Calculated properties

Crystal, Space group, Case, Theory, Remark, Result
ordered Hf₀.₅Zr₀.₅O₂, "Pc, No. 7", "Y(Zr)–Y(Zr) center, polar orthorhombic phase, Hf and Zr in alternate (001) planes, charge -1, spin 1/2, about C1 symmetry, nucleus: O with 2 Hf at 2.10 to 2.17 Å, 1 O at 2.38 Å and 1 Y at 2.40 Å, with the most spin", PBEsol on HSE06 geometries, this charge is never the stable one, isotropic ¹⁷O hyperfine coupling a -24.7 MHz; axial ¹⁷O hyperfine coupling b (A∥ = a + 2b) -72.7 MHz; quadrupole coupling eQVzz/h of ¹⁷O -7.34 MHz; net spin on the atom (in its Voronoi cell) 0.480 electrons
alpha-quartz SiO₂, -, "Hf(Si)–Hf(Si) center, charge -1, spin 1/2, about C1 symmetry, nucleus: O with 2 Si at 1.61 to 1.62 Å, 3.57 Å from the atom with the most spin", PBEsol on HSE06 geometries, -, isotropic ¹⁷O hyperfine coupling a -21.0 MHz; axial ¹⁷O hyperfine coupling b (A∥ = a + 2b) -1.06 MHz; quadrupole coupling eQVzz/h of ¹⁷O -4.98 MHz; net spin on the atom (in its Voronoi cell) 0.033 electrons
monoclinic ZrO₂, "P2₁/c, No. 14", "Li(Zr) center, charge -2, spin 1/2, about C1 symmetry, nucleus: O with 3 Zr at 2.03 to 2.18 Å, 2.85 Å from the atom with the most spin", DD-PBE0 on HSE06 geometries, this charge is never the stable one, isotropic ¹⁷O hyperfine coupling a -5.47 MHz; axial ¹⁷O hyperfine coupling b (A∥ = a + 2b) -5.96 MHz; quadrupole coupling eQVzz/h of ¹⁷O -0.94 MHz; net spin on the atom (in its Voronoi cell) 0.033 electrons
m-HfO₂, -, "Pd(Hf) center, charge -3, spin 1/2, about C1 symmetry, nucleus: O with 3 Hf at 2.05 to 2.17 Å and 1 Pd at 2.12 Å, 2.12 Å from the atom with the most spin", PBEsol on HSE06 geometries, -, isotropic ¹⁷O hyperfine coupling a -31.8 MHz; axial ¹⁷O hyperfine coupling b (A∥ = a + 2b) -6.75 MHz; quadrupole coupling eQVzz/h of ¹⁷O -1.30 MHz; net spin on the atom (in its Voronoi cell) 0.044 electrons
hafnon (HfSiO₄), -, "Ti(Hf)–P(Si) center, charge -1, spin 1, about Cs symmetry, nucleus: O with 1 Si at 1.60 Å, 1 Hf at 2.12 Å and 1 Ti at 2.13 Å, 2.13 Å from the atom with the most spin", r2SCAN on HSE06 geometries, in a test radical the isotropic part was over 25% off the all-electron value, isotropic ¹⁷O hyperfine coupling a 2.64 MHz; axial ¹⁷O hyperfine coupling b (A∥ = a + 2b) -0.04 MHz
alpha-Al₂O₃, "R3̄c, No. 167", "Zn(Al)–Zn(Al) center, charge +1, spin 3/2, about C1 symmetry, nucleus: O with 2 Al at 1.87 to 1.95 Å and 2 Zn at 1.99 to 2.05 Å, with the most spin", DD-PBE0 on HSE06 geometries, the ground state is unsure, isotropic ¹⁷O hyperfine coupling a -7.09 MHz; axial ¹⁷O hyperfine coupling b (A∥ = a + 2b) -25.7 MHz; quadrupole coupling eQVzz/h of ¹⁷O -10.2 MHz; net spin on the atom (in its Voronoi cell) 0.476 electrons
hexagonal La₂O₃, "P3̄m1, No. 164", "Ge(La) center, charge -2, spin 1/2, about C1 symmetry, nucleus: O with 3 La at 2.24 to 2.33 Å, 2.66 Å from the atom with the most spin", r2SCAN on HSE06 geometries, this charge is never the stable one; in a test radical the isotropic part was over 25% off the all-electron value, isotropic ¹⁷O hyperfine coupling a -10.4 MHz; axial ¹⁷O hyperfine coupling b (A∥ = a + 2b) -5.95 MHz
sinoite (Si₂N₂O), -, "O(N)–F(O) center, charge +1, spin 1/2, about C1 symmetry, nucleus: O with 3 Si at 1.72 to 1.86 Å, part of the defect, 1.86 Å from the atom with the most spin", DD-PBE0 on HSE06 geometries, this charge is never the stable one, isotropic ¹⁷O hyperfine coupling a -164 MHz; axial ¹⁷O hyperfine coupling b (A∥ = a + 2b) -13.5 MHz; quadrupole coupling eQVzz/h of ¹⁷O 5.96 MHz; net spin on the atom (in its Voronoi cell) 0.108 electrons
rutile GeO₂, "P4₂/mnm, No. 136", "Cu(Ge) center, charge 0, spin 3/2, about Cs symmetry, nucleus: O with 3 Ge at 1.87 to 1.93 Å, 4.44 Å from the atom with the most spin, mean of 2 alike", PBEsol on HSE06 geometries, not a gapped ground state in this method, isotropic ¹⁷O hyperfine coupling a -1.24 MHz; axial ¹⁷O hyperfine coupling b (A∥ = a + 2b) -2.19 MHz; quadrupole coupling eQVzz/h of ¹⁷O 7.25 MHz; net spin on the atom (in its Voronoi cell) 0.038 electrons
MgO, -, "Hᵢ–N(O) center, charge +1, spin 1/2, about Cs symmetry, nucleus: O with 6 Mg at 2.07 to 2.16 Å, 2.93 Å from the atom with the most spin, mean of 2 alike", DD-PBE0 on HSE06 geometries, -, isotropic ¹⁷O hyperfine coupling a -9.87 MHz; axial ¹⁷O hyperfine coupling b (A∥ = a + 2b) -9.61 MHz; quadrupole coupling eQVzz/h of ¹⁷O -1.07 MHz; net spin on the atom (in its Voronoi cell) 0.054 electrons
β-Ga2O3, C2/m, "Zn on Ga's site next to interstitial Li, charge +2, spin 1, on the Ga site with 4 O at a mean 1.84 Å, about Cs symmetry, nucleus: O with 3 Ga at 1.86 to 1.99 Å, 2.43 Å from the atom with the most spin, mean of 2 alike", DD-PBE0 on HSE06 geometries, -, isotropic ¹⁷O hyperfine coupling a -22.3 MHz; axial ¹⁷O hyperfine coupling b (A∥ = a + 2b) -14.4 MHz; quadrupole coupling eQVzz/h of ¹⁷O 2.65 MHz; net spin on the atom (in its Voronoi cell) 0.165 electrons
ZnO, -, "S(O)–Cu(Zn) center, charge 0, spin 1/2, about Cs symmetry, nucleus: O with 4 Zn at 1.96 to 1.98 Å, 5.33 Å from the atom with the most spin, mean of 2 alike", hybrid DFT (HSE06), -, isotropic ¹⁷O hyperfine coupling a -2.75 MHz; axial ¹⁷O hyperfine coupling b (A∥ = a + 2b) -0.69 MHz; quadrupole coupling eQVzz/h of ¹⁷O 0.73 MHz; field-gradient asymmetry η 0.75; net spin on the atom (in its Voronoi cell) 0.004 electrons; net p spin on the atom (in its PAW sphere) 0.003 electrons